Computed values

* free-standing rock-salt (Fm-3m) MgO(100) slab with 7 cation layers, 1 Zn_Mg in a bare 3×3 cell of 79 Å², dopants in the first subsurface cation layer: r2SCAN+rVV10 (remark: not checked against measurements; the k-mesh can miss a band edge) ionisation potential of the dopant-side surface 5.33 eV, ionization potential on the side away from the dopants 5.32 eV, electron affinity Eea of the film face nearer the dopant atoms 1.24 eV, EA (far face) 1.23 eV, calculated energy gap (counting any surface states) 4.10 eV
* Ga-vacancy defect near the interface of a pseudomorphically strained Al0.5Ga0.5N epilayer on GaN(0001), Al0.5Ga0.5N side, 1.6 Å from interface 1, adjacent GaN (0001) with Ga polarity, 4 N bonded site: r²SCAN (remark: one site in one model; the same calculation in HSE06 missed its lab check) defect effective U parameter centered on charge state -1 0.41 eV, defect effective U parameter centered on charge state -2 0.38 eV